rev-vdW-DF2 predicts that an ordered monolayer of the phosphonic acid C8H19O3P (R-PO(OH)2 → RPO3H* + ½ H2, R = octyl) on bare Co(0001) (4.76 molecules per nm², 1 per cell) (remark: this kind of calculation missed its lab check) has a monolayer thickness (from the uncoated surface's top atom to the molecules', not counting H) of 12.5 Å.
rev-vdW-DF2 gives an ordered monolayer of the thiol C10H5F17S (R-SH → RS* + ½ H2, R = 1H,1H,2H,2H-perfluorodecyl) on bare TiN(100) (3.74 molecules per nm², 2 per cell) (remark: this kind of calculation missed its lab check) a monolayer thickness (from the uncoated surface's top atom to the molecules', not counting H) of 15.0 Å.
rev-vdW-DF2 predicts that an ordered monolayer of the amine C6H7N (R-NH2 → RNH2*, R = phenyl) on pristine (001) facet of monoclinic-phase HfO2 (2-molecule cell, 3.79 molecules/nm²) (remark: this kind of calculation missed its lab check) has a monolayer thickness (from the uncoated surface's top atom to the molecules', not counting H) of 4.6 Å.
rev-vdW-DF2 predicts that an ordered monolayer of the sulfonic acid C10H5F17O3S (R-SO3H → RSO3* + H*, R = 1H,1H,2H,2H-perfluorodecyl, H* on a surface anion) on α-Al2O3 (surface orientation (0001), no adsorbates) (2-molecule cell, 2.04 molecules/nm²) (remark: this kind of calculation missed its lab check; a surface atom has sunk, which raises the work function, and another form may be as low) has a monolayer thickness (from the uncoated surface's top atom to the molecules', not counting H) of 10.2 Å.
rev-vdW-DF2 predicts that an ordered monolayer of the thiol C6H5F9S (R-SH → RS* + H*, R = 1H,1H,2H,2H-perfluorohexyl, H* on a surface anion) on pristine (001) facet of monoclinic-phase WO3 (1-molecule cell, 1.84 molecules/nm²) (remark: this kind of calculation missed its lab check; protons moved, so the layer isn't quite the equation's product) has a monolayer thickness (from the uncoated surface's top atom to the molecules', not counting H) of 4.5 Å.
rev-vdW-DF2 predicts that an ordered monolayer of the aminosilane C16H21NSi (O-H* + R-SiMe2(NMe2) → O-SiMe2R* + HNMe2, R = biphenyl-4-yl) on (0001)-oriented alpha-quartz SiO2 substrate with 9.7 geminal surface hydroxyls per nm² (2-molecule cell, 1.95 molecules/nm²) (remark: this kind of calculation missed its lab check) has a monolayer thickness (from the uncoated surface's top atom to the molecules', not counting H) of 6.3 Å.
rev-vdW-DF2 predicts that an ordered monolayer of the sulfonic acid C6H6O3S (R-SO3H → RSO3* + H*, R = phenyl, H* on a surface anion) on anatase-type TiO2 with a clean exposed (101) plane (2-molecule cell, 5.17 molecules/nm²) (remark: this kind of calculation missed its lab check) has a monolayer thickness (from the uncoated surface's top atom to the molecules', not counting H) of 6.5 Å.
rev-vdW-DF2 gives an ordered monolayer of the thiol C18H38S (R-SH → RS* + ½ H2, R = octadecyl) on bare Pt(111) (4.28 molecules per nm², 2 per cell) (remark: this kind of calculation missed its lab check) a monolayer thickness (from the uncoated surface's top atom to the molecules', not counting H) of 19.2 Å.
rev-vdW-DF2 predicts that an ordered monolayer of the thiol C8H18S (R-SH → RS* + H*, R = octyl, H* on a surface anion) on bare GaN(10-10) (3.04 molecules per nm², 1 per cell) (remark: this kind of calculation missed its lab check) has a monolayer thickness (from the uncoated surface's top atom to the molecules', not counting H) of 7.1 Å.
rev-vdW-DF2 gives an ordered monolayer of the amine C6H7N (R-NH2 → RNH2*, R = phenyl) on bare Cu2O(111) surface (1-molecule cell, 3.23 molecules/nm²) (remark: this kind of calculation missed its lab check; a non-stoichiometric surface may be more stable; includes a rearrangement of the surface) a monolayer thickness (from the uncoated surface's top atom to the molecules', not counting H) of 3.9 Å.
rev-vdW-DF2 predicts that an ordered monolayer of the silanetriol C8H20O3Si (O-H* + R-Si(OH)3 → O-Si(OH)2R* + H2O, R = octyl) on 4H-SiC(0001), with one OH on each top Si atom (4.07 molecules per nm², 1 per cell) (remark: this kind of calculation missed its lab check; on the hexagonally stacked one of this polytype's two terraces; the silanes aren't cross-linked) has a monolayer thickness (from the uncoated surface's top atom to the molecules', not counting H) of 9.7 Å.
rev-vdW-DF2 predicts that an ordered monolayer of the thiol C4H10S (R-SH → RS* + ½ H2, R = butyl) on clean Ag(111) (2-molecule cell, 5.56 molecules/nm²) (remark: this kind of calculation missed its lab check; without the metal adatoms that real thiolates bind) has a monolayer thickness (from the uncoated surface's top atom to the molecules', not counting H) of 7.1 Å.